Cs4Cu2PBi in Amm2, no. 38 by MACE-MPA-0 (machine-learned potential) => energy of formation -0.24 eV per atom
Sn4PdRhBa2 in Amm2, no. 38 by vdW-DF-C09 (remark: doubtful: the k-mesh, or the interpolation on it, may be too coarse) => density of states within about 0.2 eV of the Fermi level 0.458 states/eV per atom
SnBa6O8 in Fm-3m, no. 225, (001)-plane biaxial strain: -3% by PET-MAD-S 1.6 (machine-learned potential) => energy relative to the unstrained cell 19.64 meV/atom, mean in-plane stress, positive in tension -5.341 GPa
MgLi2I4 in Cmmm, no. 65 by LDA => mean electron mass 0.40 electron masses
Sb2Si3S9 in P63/m, no. 176, (0001)-plane biaxial strain: +2% by PET-MAD-S 1.6+D3(BJ) (machine-learned potential) => volume 26.2 Å³ per atom
HfMo3Se2Te6 in P3m1 by rev-vdW-DF2 => energy of formation -0.45 eV per atom
Ni4Pt3 in R3, no. 146 by r2SCAN+rVV10 => density of states within about 0.2 eV of the Fermi level 1.088 states/eV per atom, spin polarisation near the Fermi level -72.54 %, largest spin moment on one atom 0.897 μB
Sr4TeSe3 in P4/mmm by HSE06 => calculated band gap 2.75 eV